{"compound": "Na₂Li₂ZrS₂O₂", "space_group": "C2/m, no. 12", "method": "DFT-r2SCAN", "average volume per atom [Å³ per atom]": 14.9}